DFT results

Task: estimate the r2SCAN meta-GGA result for GdAgTe2 (gadolinium silver telluride) [P-42_1m, No. 113].
Answer: cell volume per atom 31 Å^3/atom

Task: estimate the r2SCAN+U result for CoPt3O6 (cobalt platinum oxide) [Cmmm, No. 65] (remark: without scattering by spins).
Answer: r2SCAN+U phonon thermal conductivity in the a direction at 300 K from Boltzmann transport theory 26.50 W m⁻¹ K⁻¹, b-axis κL at 300 K from the phonon BTE with r2SCAN+U 21.61 W m⁻¹ K⁻¹, κph ∥ c (300 K, BTE, r2SCAN with Hubbard U) 38.27 W m⁻¹ K⁻¹, lattice thermal conductivity along the most conductive direction at 300 K (BTE, r2SCAN+U) 38.27 W m⁻¹ K⁻¹ and κl,avg (300 K, isotopically pure, BTE, r²SCAN+U) 29.03 W m⁻¹ K⁻¹

Q: What does r2SCAN meta-GGA give for Ti6C2N [P4_2/mnm, No. 136]?
A: The ρph(300 K) along the best-conducting direction (r2SCAN, SOC-corrected where applicable) is 21.30 micro-ohm cm.

Task: estimate the r2SCAN meta-GGA result for the Mg-Ag-In compound Mg4Ag5In [P4/mmm, No. 123].
Answer: shear modulus of elasticity 27 GPa and Young's modulus 73 GPa

Task: estimate the r2SCAN+rVV10 result for CdGaSbTe [R3m, No. 160] (temperature: 300, grain: 50).
Answer: maximum directional lattice thermal conductivity at 300 K from the Boltzmann transport equation with r2SCAN 7.35 W m⁻¹ K⁻¹, r2SCAN-BTE orientationally averaged lattice thermal conductivity at 300 K in the isotopically pure limit 6.96 W m⁻¹ K⁻¹, Γ_4ph/Γ_total of heat-carrying phonons at 300 K (r2SCAN, BTE) 21.6 %, MFP below which phonons contribute 50% of κ_lat at 300 K (r²SCAN, BTE) 52.5 nm, a-axis lattice thermal conductivity at 300 K (r2SCAN, phonon BTE) 7.35 W m⁻¹ K⁻¹ and lattice contribution to the thermal conductivity along b at 300 K (Boltzmann transport, r2SCAN meta-GGA) 7.35 W m⁻¹ K⁻¹

Task: estimate the r2SCAN meta-GGA result for the (211) surface of L12 TiIr3 [Pm-3m].
Answer: vacuum work function 4.7 eV

Task: estimate the r2SCAN meta-GGA result for ZnGeAsP [Cc, No. 9] (temperature: 300).
Answer: κph ∥ c (300 K, BTE, r2SCAN) 23.50 W m⁻¹ K⁻¹

Task: estimate the r2SCAN+rVV10 result for RbSrNb2O6 (rubidium strontium niobium oxide) [P4/mmm, No. 123].
Answer: incompressibility 197 GPa